Computed values

## gaseous ReO2F3, name: trifluorodioxorhenium
G0W0@ωB97X-D3(BJ)//ωB97X-D3(BJ) results
remark: not checked against measurements
negative of the energy of occupied level 13 relative to vacuum, counted from the highest, degenerate levels grouped: 31.2 eV
negative of the energy of occupied level 14 relative to vacuum, counted from the highest, degenerate levels grouped: 37.0 eV
negative of the energy of occupied level 15 relative to vacuum, counted from the highest, degenerate levels grouped: 37.7 eV

## gaseous Co(tBu-dad), name: (1,4-di-tert-butyl-1,4-diazabutadiene)cobalt
G0W0@ωB97X-D3(BJ)//ωB97X-D3(BJ) results
remark: not checked against measurements; a ground state's spin is unsure
negative of the energy of occupied level 13 relative to vacuum, counted from the highest, degenerate levels grouped: 10.7 eV
negative of the energy of occupied level 14 relative to vacuum, counted from the highest, degenerate levels grouped: 10.8 eV
negative of the energy of occupied level 15 relative to vacuum, counted from the highest, degenerate levels grouped: 11.4 eV
negative of the energy of occupied level 16 relative to vacuum, counted from the highest, degenerate levels grouped: 11.7 eV
negative of the energy of occupied level 17 relative to vacuum, counted from the highest, degenerate levels grouped: 12.0 eV
negative of the energy of occupied level 18 relative to vacuum, counted from the highest, degenerate levels grouped: 12.0 eV

## gaseous GeI3, name: triiodogermyl radical
G0W0@ωB97X-D3(BJ)//ωB97X-D3(BJ) results
remark: not checked against measurements
negative of the energy of occupied level 13 relative to vacuum, counted from the highest, degenerate levels grouped: 22.2 eV

## gaseous HfCl2(OEt), name: dichloro(ethoxo)hafnium
G0W0@ωB97X-D3(BJ)//ωB97X-D3(BJ) results
remark: not checked against measurements
negative of the energy of occupied level 13 relative to vacuum, counted from the highest, degenerate levels grouped: 16.8 eV
negative of the energy of occupied level 14 relative to vacuum, counted from the highest, degenerate levels grouped: 20.9 eV
negative of the energy of occupied level 15 relative to vacuum, counted from the highest, degenerate levels grouped: 24.3 eV
negative of the energy of occupied level 16 relative to vacuum, counted from the highest, degenerate levels grouped: 24.5 eV
negative of the energy of occupied level 17 relative to vacuum, counted from the highest, degenerate levels grouped: 30.8 eV

## gaseous PdF(hfac), name: fluoro(hexafluoroacetylacetonato)palladium
G0W0@ωB97X-D3(BJ)//ωB97X-D3(BJ) results
remark: not checked against measurements
negative of the energy of occupied level 13 relative to vacuum, counted from the highest, degenerate levels grouped: 16.5 eV
negative of the energy of occupied level 14 relative to vacuum, counted from the highest, degenerate levels grouped: 16.6 eV
negative of the energy of occupied level 15 relative to vacuum, counted from the highest, degenerate levels grouped: 17.3 eV
negative of the energy of occupied level 16 relative to vacuum, counted from the highest, degenerate levels grouped: 17.4 eV
negative of the energy of occupied level 17 relative to vacuum, counted from the highest, degenerate levels grouped: 18.4 eV
negative of the energy of occupied level 18 relative to vacuum, counted from the highest, degenerate levels grouped: 19.2 eV

## gaseous Sb(NMe2), name: (dimethylamido)antimony
G0W0@ωB97X-D3(BJ)//ωB97X-D3(BJ) results
remark: not checked against measurements; a ground state's spin is unsure
negative of the energy of occupied level 13 relative to vacuum, counted from the highest, degenerate levels grouped: 16.8 eV
negative of the energy of occupied level 14 relative to vacuum, counted from the highest, degenerate levels grouped: 17.4 eV
negative of the energy of occupied level 15 relative to vacuum, counted from the highest, degenerate levels grouped: 20.5 eV
negative of the energy of occupied level 16 relative to vacuum, counted from the highest, degenerate levels grouped: 23.1 eV
negative of the energy of occupied level 17 relative to vacuum, counted from the highest, degenerate levels grouped: 27.6 eV

## gaseous MoCl3(PMe3)2, name: trichlorobis(trimethylphosphine)molybdenum
G0W0@ωB97X-D3(BJ)//ωB97X-D3(BJ) results
remark: not checked against measurements
negative of the energy of occupied level 13 relative to vacuum, counted from the highest, degenerate levels grouped: 11.1 eV
negative of the energy of occupied level 14 relative to vacuum, counted from the highest, degenerate levels grouped: 11.3 eV
negative of the energy of occupied level 15 relative to vacuum, counted from the highest, degenerate levels grouped: 11.7 eV
negative of the energy of occupied level 16 relative to vacuum, counted from the highest, degenerate levels grouped: 12.0 eV
negative of the energy of occupied level 17 relative to vacuum, counted from the highest, degenerate levels grouped: 12.3 eV
negative of the energy of occupied level 18 relative to vacuum, counted from the highest, degenerate levels grouped: 12.6 eV

## gaseous RuI(CO), name: carbonyliodoruthenium
G0W0@ωB97X-D3(BJ)//ωB97X-D3(BJ) results
remark: not checked against measurements; a ground state's spin is unsure
negative of the energy of occupied level 13 relative to vacuum, counted from the highest, degenerate levels grouped: 35.5 eV